Calculated properties

amorphous SiO2 with 4.1 OH per 100 Å² of surface, MoO2Br2 adsorbed on a full inhibitor layer of acetic acid (bound by AcOH + OH* → C2H3O2* + H2O; 3.4 per nm²), less one molecule per cell,, 1.45 nm² supercell, gas pressure 10 Pa by transition-state theory on HSE06-D3(BJ)//r2SCAN+rVV10 (remark: not checked against measurements; one patch of a glass that a learned potential made; the slab has a lower form; with estimated vibrations) => log10 of the equilibrium fractional coverage by the intact molecule, ignoring reactions (400 °C) -6.8
a-Si3N4 surface bearing 4.3 NH2 groups and 4.3 NH groups per nm², (cyclopentadienyl)tris(dimethylamido)hafnium adsorbed on a full inhibitor layer of butanal (bound by butanal → C4H8O*; 0.9 per nm²), 1.16 nm² supercell, gas pressure 10 Pa by transition-state theory on rev-vdW-DF2//r2SCAN+rVV10 (remark: not checked against measurements; one patch of a glass that a learned potential made; the slab has a lower form; with estimated vibrations) => log10 of the equilibrium fractional coverage by the intact molecule, ignoring reactions (250 °C) -6.6